DFT results

RhB12S11O54 (P1) / r²SCAN+rVV10 / bulk modulus: 40 GPa
cubic perovskite BaPaO$_{3}$ / r²SCAN+rVV10 / density: 7.71 g/cm³ / energy above competing phases: 62 meV/atom / cohesive energy: 7.01 eV/atom
LiTmW2O8 (P2/c), no spin / DFT (r2SCAN) / shear modulus: 42.9 GPa / Young's modulus: 113 GPa
CaCu5-type LaCu$_{5}$ (#191) / DFT (r2SCAN) / spin polarisation of the current, negative for the minority spin: 0.00 % / lowest plasma frequency of any direction: 4.15 eV / highest plasma frequency of any direction: 6.58 eV / resistivity times mean free path: 10.2 10⁻¹⁶ Ω m² / resistivity times mean free path, along the best axis: 6.7 10⁻¹⁶ Ω m² / resistivity times mean free path, along the worst axis: 13.9 10⁻¹⁶ Ω m²
PrPdIn5 (P4/mmm), (113) surface / DFT (r2SCAN) / surface energy: 0.78 J/m²
hexagonal HoRhIn (#189), (11$\bar{2}$1) facet / DFT (r2SCAN) (remark: on the RhIn side of (11−21), with the saddle 0.78 eV below the gas) / barrier to splitting gaseous H2O in r2SCAN: 0.00 eV
orthorhombic CdAlSbTe (#29) / r²SCAN+rVV10 / net moment: 0.00 μB per atom
orthorhombic Cr$_{3}$Au$_{5}$ (#65), (001) facet / DFT (r2SCAN) / adsorption energy of H by r2SCAN: -0.182 eV